First-principles data

Task: estimate the DFT (r2SCAN) result for the Zr_Al–C_N complex in wurtzite aluminum nitride (ground-state structure at each charge state q) (remark: one charge would lose its carrier to a band; not checked against measurements).
Answer: (-1/0) acceptor level above the valence band 4.91 eV, dε(0/-1)/dP, referenced to the VBM 10 meV/GPa and pressure derivative of the (0/-1) level depth below the conduction-band minimum 33 meV/GPa

Q: What does r2SCAN+rVV10 + SOC give for Ga_Sn paired with an adjacent V_S in unsupported monolayer 1T-SnS2 (remark: such values missed their lab check)?
A: The (+1/+2) double donor level above the valence band is -0.80 eV, the (+1/+2) double donor level below the conduction band is 2.75 eV, the Fermi-level position of the +2/+1 charge-state transition, with the vacuum level as zero is -7.91 eV, the (0/+1) donor level above the valence band is 1.40 eV, the (0/+1) donor level below the conduction band is 0.55 eV and the Fermi-level position of the +1/0 charge-state transition, with the vacuum level as zero is -5.71 eV.

Task: estimate the r2SCAN with HSE06 band edges result for an Ag_Zr center in ordered Hf0.5Zr0.5O2 [P2_1, monoclinic] (ordered alloy) (remark: less sure for a partly filled d or f shell; the host's gap may be too narrow).
Answer: (0/+1) donor level above the valence band 0.97 eV, (0/+1) donor level below the conduction band 4.73 eV, (-1/0) acceptor level above the valence band 1.32 eV, (-1/0) acceptor level below the conduction band 4.39 eV, (-2/-1) double acceptor level above the valence band 1.98 eV and (-2/-1) double acceptor level below the conduction band 3.72 eV

Q: What does dielectric-dependent range-separated hybrid r2SCAN give for Ni_Mo with an adjacent S vacancy in freestanding single-layer 2H-MoS2 (remark: such values missed their lab check)?
A: The (0/+1) donor level above the valence band is 0.67 eV, the (0/+1) donor level below the conduction band is 2.08 eV, the Fermi-level position of the +1/0 charge-state transition, with the vacuum level as zero is -5.99 eV, the (-1/0) acceptor level above the valence band is 1.89 eV, the (-1/0) acceptor level below the conduction band is 0.86 eV and the Fermi-level position of the 0/-1 charge-state transition, with the vacuum level as zero is -4.77 eV.

Q: What does DD-r2SCAN give for Si on Y's site next to Zr on Y's site in cubic Y2O3 [Ia-3] (in its lowest form at each charge) (remark: its two charges lie on unlike sites or axes; not checked against measurements)?
A: The (-1/0) acceptor level above the valence band is 5.86 eV, the dε(0/-1)/dP, referenced to the VBM is 56 meV/GPa and the pressure derivative of the (0/-1) level depth below the conduction-band minimum is -27 meV/GPa.

Task: estimate the DD-RSH-CAM result for Cd on Ge's site in α-GeSe [Pnma] (remark: a charge may not be stable).
Answer: (-1/0) acceptor level above the valence band 1.14 eV, (-1/0) acceptor level below the conduction band 0.17 eV, (-2/-1) double acceptor level above the valence band 1.23 eV and (-2/-1) double acceptor level below the conduction band 0.07 eV

Q: What does hybrid DFT (HSE06) give for an Al_C center in 4H-silicon carbide (hexagonal C site, spin moment 1 μB in charge state 0 and 0 μB in charge state -1, metastable in charge state -1) (remark: the same atoms are lower as another defect)?
A: The (-1/0) acceptor level above the valence band is 1.85 eV and the (-1/0) acceptor level below the conduction band is 1.29 eV.
When SiC (4H, P63mc) is measured, the defect level above the valence band is 0.24 eV (for Al, acceptor, activation energy, approximate) and the defect level above the valence band is 190 meV (for Al, acceptor, shallowest reported).

Task: estimate the DFT (r2SCAN) result for Sc on Hf's site in HfO2 [Pca21] (net spin 2 μB at charge +1 and 1 μB at charge 0) (remark: the same atoms are lower as another defect; one charge would lose its carrier to a band; the host itself traps this carrier about as well; this method missed its lab check).
Answer: (0/+1) donor level above the valence band -0.10 eV and (0/+1) donor level below the conduction band 5.03 eV

Q: What does DD-RSH-CAM give for a Mn_i center in ordered AlSb0.5As0.5 [P-4m2, tetragonal] (ordered alloy) (remark: a lower state may be missing; spin-orbit coupling matters here, and is left out; may be too deep; less sure for a partly filled d or f shell; a less sure level; this method missed its lab check)?
A: The (+1/+2) double donor level above the valence band is 0.93 eV and the (+1/+2) double donor level below the conduction band is 0.49 eV.

Task: estimate the DD-RSH-CAM result for a P_Y center in trigonal yttrium oxyfluoride (remark: the host's gap may be too wide).
Answer: (-2/0) transition level above the valence band 6.46 eV and (-2/0) transition level below the conduction band 2.06 eV

Q: What does r2SCAN+rVV10 on r2SCAN geometries give for an extra Rh atom in amorphous GeSe (mean over cells' lowest sites) (remark: not checked against measurements; a learned potential made the glass)?
A: The (+1/+3) transition level above the valence band is 0.10 eV and the (0/+1) donor level above the valence band is 0.48 eV.

Task: estimate the DFT (r2SCAN) result for a V_Ga center in zinc blende gallium antimonide (ground-state structure at each charge state q) (remark: not checked against measurements).
Answer: (-3/-2) triple acceptor level above the valence band 0.30 eV, dε(-2/-3)/dP, referenced to the VBM 10 meV/GPa and pressure derivative of the (-2/-3) level depth below the conduction-band minimum 131 meV/GPa

Task: estimate the DD-RSH-CAM result for a Co_Ti center in anatase titanium dioxide [I4_1/amd, tetragonal] (remark: less sure for a partly filled d or f shell; this method missed its lab check).
Answer: (+3/+4) transition level above the valence band 1.04 eV and (+3/+4) transition level below the conduction band 3.62 eV

Task: estimate the DFT (r2SCAN) result for the V_Ga–As_Ga complex in ZB gallium arsenide (M_tot = 1 μ_B at q = 0, M_tot = 0 μ_B at q = -1) (remark: depends on the cell's size; this method missed its lab check).
Answer: (-1/0) acceptor level above the valence band 0.20 eV and (-1/0) acceptor level below the conduction band 0.76 eV

Q: What does r2SCAN+rVV10 give for titanium substituting for molybdenum in a free-standing 2H Janus MoSSe single layer (remark: such values missed their lab check)?
A: The (-2/-1) double acceptor level above the valence band is 1.62 eV, the (-2/-1) double acceptor level below the conduction band is 0.05 eV and the Fermi-level position of the -1/-2 charge-state transition, with the vacuum level as zero is -4.26 eV.

Q: What does r2SCAN+rVV10 with HSE06 band edges give for a F_Se center in cristobalite-like germanium diselenide [I-42d, tetragonal] (remark: a charge may not be stable; an unsure finite-size correction; may be too deep; this method missed its lab check)?
A: The (-3/-1) transition level above the valence band is 2.20 eV and the (-3/-1) transition level below the conduction band is 0.17 eV.

Task: estimate the hybrid DFT (HSE06) result for a Re_Al center in alpha-aluminum oxide [R-3c, rhombohedral] (M_tot = 2 μ_B at q = 0, M_tot = 1 μ_B at q = -1).
Answer: (-1/0) acceptor level above the valence band 6.04 eV and (-1/0) acceptor level below the conduction band 2.07 eV

Q: What does DD-RSH-CAM give for Pt on In's site in InAl3As4 [P-43m] (an ordered alloy) (remark: spin-orbit coupling matters here, and is left out; less sure for a partly filled d or f shell)?
A: The (0/+1) donor level above the valence band is 0.54 eV, the (0/+1) donor level below the conduction band is 1.72 eV, the (-1/0) acceptor level above the valence band is 1.15 eV, the (-1/0) acceptor level below the conduction band is 1.11 eV, the (-2/-1) double acceptor level above the valence band is 1.66 eV and the (-2/-1) double acceptor level below the conduction band is 0.60 eV.

Q: What does HISS give for a Sn_Zr center in m-zirconium dioxide (M_tot = 1 μ_B at q = +1, M_tot = 0 μ_B at q = 0) (remark: the host itself traps this carrier about as well; this method missed its lab check)?
A: The (0/+1) donor level above the valence band is 0.78 eV and the (0/+1) donor level below the conduction band is 5.36 eV.

Task: estimate the DD-RSH-CAM result for Pb on As's site in monoclinic As2Se3 [P21/c] (on the 4e site with 3 Se neighbours at a mean 2.43 Å) (remark: spin-orbit coupling matters here, and is left out; this method missed its lab check).
Answer: (-1/+1) transition level above the valence band 0.62 eV and (-1/+1) transition level below the conduction band 1.54 eV

Task: estimate the hybrid DFT (HSE06) result for a P_i center in hexagonal boron nitride (remark: a lower state may be missing; the host's gap may be too narrow; this method missed its lab check).
Answer: (-3/-1) transition level above the valence band 4.44 eV and (-3/-1) transition level below the conduction band 1.07 eV

Q: What does DD-r2SCAN give for an Ag_Ga center in CuAu-type In0.5Ga0.5As (M_tot = 1 μ_B at q = -1, M_tot = 0 μ_B at q = -2)?
A: The (-2/-1) double acceptor level above the valence band is 0.53 eV and the (-2/-1) double acceptor level below the conduction band is 0.12 eV.

Task: estimate the DD-r2SCAN result for Zn on Si's site in zinc-blende SiGe [F-43m] (an ordered alloy, net spin 2 μB at charge 0 and 1 μB at charge -1) (remark: the spin is unsure; depends on the cell's size).
Answer: (-1/0) acceptor level above the valence band 0.18 eV and (-1/0) acceptor level below the conduction band 0.92 eV

Task: estimate the hybrid DFT (HSE06) result for a Ta_i center in ordered Mg0.5Zn0.5O [Pmc2_1, orthorhombic] (ordered alloy) (remark: a lower state may be missing; spin-orbit coupling matters here, and is left out; less sure for a partly filled d or f shell; an unsure finite-size correction; the host's gap may be too narrow; this method missed its lab check).
Answer: (+3/+5) transition level above the valence band 2.13 eV and (+3/+5) transition level below the conduction band 1.74 eV

Q: What does r2SCAN with HSE06 band edges give for a Nb_Al center in magnesium aluminate spinel (remark: less sure for a partly filled d or f shell; the host's gap may be too narrow)?
A: The (+1/+2) double donor level above the valence band is 3.44 eV, the (+1/+2) double donor level below the conduction band is 3.74 eV, the (0/+1) donor level above the valence band is 4.60 eV, the (0/+1) donor level below the conduction band is 2.58 eV, the (-1/0) acceptor level above the valence band is 5.75 eV and the (-1/0) acceptor level below the conduction band is 1.43 eV.

Task: estimate the dielectric-dependent range-separated hybrid r2SCAN result for Pt-for-Se substitution in a freestanding monolayer of InSe (remark: such values missed their lab check).
Answer: (-1/0) acceptor level above the valence band 3.01 eV, (-1/0) acceptor level below the conduction band 0.17 eV and Fermi-level position of the 0/-1 charge-state transition, with the vacuum level as zero -3.93 eV

Q: What does DD-RSH-CAM give for a Li_In center in ordered In0.125Al0.875N [Cm, monoclinic] (ordered alloy)?
A: The (-2/-1) double acceptor level above the valence band is 2.43 eV and the (-2/-1) double acceptor level below the conduction band is 2.79 eV.

Task: estimate the hybrid DFT (HSE06) result for Cd on Ga's site next to P on N's site in wurtzite GaN [P63mc] (in its lowest form at each charge) (remark: the pair may not be bound; its two charges lie on unlike sites or axes; not checked against measurements).
Answer: (-1/0) acceptor level above the valence band 1.34 eV, dε(0/-1)/dP, referenced to the VBM 8 meV/GPa and pressure derivative of the (0/-1) level depth below the conduction-band minimum 30 meV/GPa

Task: estimate the hybrid DFT (HSE06) result for an Ag_Zn center in wurtzite zinc oxide (ground-state structure at each charge state q) (remark: not checked against measurements).
Answer: (0/+1) donor level above the valence band 0.30 eV, dε(+1/0)/dP, referenced to the VBM -7 meV/GPa and pressure derivative of the (+1/0) level depth below the conduction-band minimum 23 meV/GPa

Task: estimate the DFT (r2SCAN) result for the H_i–V_Si complex in beta-silicon nitride [P6_3/m, hexagonal] (total magnetization (μB): 0 for q = -1, 1 for q = -2, metastable minimum for q = -2) (remark: one charge is never the lowest (negative U); this method missed its lab check).
Answer: (-2/-1) double acceptor level above the valence band 1.70 eV and (-2/-1) double acceptor level below the conduction band 3.29 eV

Task: estimate the DD-r2SCAN result for the P_Si–F_O complex in hafnon (hafnium silicate) (ground-state structure at each charge state q) (remark: the pair may not be bound; not checked against measurements).
Answer: (0/+2) transition level above the valence band 4.70 eV, dε(+2/0)/dP, referenced to the VBM 3 meV/GPa and pressure derivative of the (+2/0) level depth below the conduction-band minimum 21 meV/GPa

Q: What does r2SCAN+rVV10 with HSE06 band edges give for a Ge_Te center in BiSbTe3 [P2/m, monoclinic] (ordered-alloy host, defect on the 2n Wyckoff position with 1 Sb and 2 Bi neighbours (mean distance 3.04 Å)) (remark: an unsure finite-size correction; spin-orbit coupling matters here, and is left out; this method missed its lab check)?
A: The (-2/0) transition level above the valence band is 0.09 eV and the (-2/0) transition level below the conduction band is 0.52 eV.